{"formula": "Co2CaP2", "sg": "P4/nmm", "case": "(1 0 0) surface, 7.7 Å film", "xc": "PBEsol", "surface energy [J/m²]": 1.37}